gaseous SiOF2, name: difluorooxosilicon | ωB97M-V without VV10//ωB97X-D3(BJ) (remark: not checked against measurements) | mean electronic polarisability at zero frequency: 3.93 Å^3
α-cristobalite SiO2(101) with 4.9 single silanols per nm², C atom (in a molecule with no bond to the surface; bonded to 2 H and 2 C; one of 2 alike) of intact adsorbed BuSH, coverage 0.61 per nm² | HSE06 ΔSCF on r2SCAN+rVV10 geometries (remark: its lab check passed, but had no case like this) | C 1s binding energy (referenced to the vacuum level of the adsorbate-free surface, calibrated to one measured line): 290.25 eV
single Cu atom adsorbed on Ru(0001) at a biaxial strain of −3% | r2SCAN+rVV10 (remark: this method missed its lab check on metal adatoms) | adsorption energy relative to the free atom (negative = bound): -3.581 eV
vapor-phase conversion of WF6 and BH3 into WHF5 and BH2F by exchange of ligands | ωB97X-D3(BJ) | bond length r(W–F) (reactant 1, reacting bond): 1.84 angstrom | Mayer bond order of the reacting W-F bond in the first reactant: 1.09 | net charge on the W atom in reactant 1 by Hirshfeld partitioning: 0.99 e | B–H interatomic distance for the bond undergoing reaction in the second reactant: 1.20 angstrom | second-reactant Mayer bond order for the B–H bond that undergoes reaction: 0.98 | q(B) (Hirshfeld, second reactant): 0.18 e